First-principles data

crystal, system, theory, Bader partial charge q on one aluminum atom lying 3.0 Å from the defect center [e], Bader partial charge q on one oxygen atom lying 3.1 Å from the defect center [e], Bader partial charge q on one aluminum atom lying 3.1 Å from the defect center [e], Bader partial charge q on one oxygen atom lying 3.4 Å from the defect center [e], Bader partial charge q on one oxygen atom lying 3.5 Å from the defect center [e], mean Bader charge per atom for 2 O atoms lying 3.6 Å from the defect center [e]
alpha-Al2O3, "complex formed by nitrogen incorporated on the oxygen sublattice and an oxygen monovacancy (N(O)–V(O)), charge +1", r²SCAN, 2.49, -1.68, 2.48, -1.67, -1.67, -1.67